Computed values

LDA predicts that BaMgAlSn2 in I-4m2 has a density of states within about 0.2 eV of the Fermi energy of 0.410 states/eV per atom.
GGA-PBEsol gives In2Al3As3Bi2 in Imm2 a ΔHf of -0.12 eV atom⁻¹.
GGA-PBEsol predicts that Hf2Nb2Al3 in P6/mmm (in the unit cell of Hf2Zr2Al3) has a phonon-limited in-plane resistivity ρab at 300 K of 99.51 uOhm cm, a phonon contribution to the c-axis resistivity at 300 K of 76.21 uOhm cm, a dimensionless electron–phonon coupling λel-ph of 0.985 and an electron mean free path at 300 K of 1.975 nm.
AM05 gives Mg2NbCu3 in P4/mmm a density of states within about 0.2 eV of the Fermi energy of 0.444 states/eV per atom.
HSE predicts that MgGa2SiN4 in Pmm2 has a theoretical energy gap of 2.87 eV.
AM05 gives ZrVAs2 in P6_3mc (remark: not the ground state; doubtful: it includes the strain energy of another functional's geometry) a ΔHf of -0.71 eV atom⁻¹.
GGA-PBEsol predicts that Si3GeSn2 in P3m1 ((0001)-plane biaxial strain: -2.25%, cell clamped out of plane) has an energy difference ΔE with respect to the unstrained lattice of 13.52 meV/atom and an average in-plane stress (tensile positive) of -4.030 GPa.
HSE gives RbAlIn2Cl6 in R3 a theoretical minimum direct band gap of 4.387 eV, a hole eff. mass (directional harmonic avg.) of 2.105 m₀, a single-crystal elastic constant C11 of 17.73 GPa, a single-crystal elastic constant C12 of 23.04 GPa, a single-crystal elastic constant C13 of 11.77 GPa and a single-crystal elastic constant C33 of 5.70 GPa.
PET-OMAD-S (machine-learned potential) predicts that CaAu2Al in R-3m has an incompressibility of 58 GPa.
HISS predicts that HgGaAlS3Se in P1 ((010)-plane biaxial strain: -1%) has a theoretical energy gap of 3.00 eV.
SCAN+rVV10 predicts that Cd5ZnSe2Te4 in P3m1 has a me* of 0.08 m₀.
r²SCAN gives Zr4CdSiC2 in P-6m2 (in the unit cell of Zr4InSiC2) a density of states within about 0.2 eV of the Fermi energy of 0.442 states/eV per atom.
In the lab, SbTaO4 (phase not stated) shows a band gap of 3.7 eV (powder). HSE gives SbTaO4 in Cmc2_1 a theoretical energy gap of 3.91 eV.
GAM gives Hf5Te in C2/m an atomic volume of 22.3 A^3/atom.
CHGNet 0.3.0 (machine-learned potential) gives TiGaSi in Cmcm (under uniaxial strain of -0.8% in the [010] direction) an energy difference ΔE with respect to the unstrained lattice of 0.200 meV/atom and a uniaxial stress (+ tensile, − compressive) of -0.537 GPa.
r²SCAN predicts that Co3Ag2Ni3 in P3m1 has an atomic volume of 12.4 A^3/atom.
PET-OMAD-S+D3(BJ) (machine-learned potential) predicts that CdTiWO6 in P312 has an incompressibility of 135 GPa.
GW (G₀W₀@PBE) predicts that NaLiSrSiO4 in I-4 (-3% biaxial strain in the (001) plane, other dimensions held) has a theoretical energy gap of 7.50 eV.
GGA-PBEsol predicts that ScGaO3 in R-3 has a min. optical phonon freq. at Γ (imag. as negative) of 169.5 cm^-1, a Tr(κL)/3 at 300 K of 10.08 W/(m K), a 300 K lattice thermal conductivity (LTC) transverse to the c axis of 10.11 W/(m K), a κph ∥ c at 300 K of 10.02 W/(m K) and a direction-averaged lattice contribution to the thermal conductivity at 300 K with every element isotopically pure of 10.11 W/(m K).
SG4 predicts that A15 Mo3Sn has a density of states within about 0.2 eV of the Fermi energy of 0.594 states/eV per atom.
SevenNet-0 (machine-learned potential) gives WCu2Ni in I4/mmm an atomic volume of 12.6 A^3/atom.
LDA predicts that TiRe3S5Te3 in P3m1 has an atomic volume of 19.2 A^3/atom.
r²SCAN predicts that ordered K0.5Rb1.5PdO2 in Cm has a D_calc of 5.435 g/cc, an average nearest-neighbor distance of 2.374 angstrom, a lattice parameter along the a axis of 9.472 angstrom, a lattice parameter b of 6.164 angstrom, a c of 6.361 angstrom and a cell angle beta (conventional cell) of 109.7 °.
SevenNet-0 (machine-learned potential) gives NaCuAl2O4 in R-3m (1 + 1 superlattice) an atomic volume of 9.7 A^3/atom.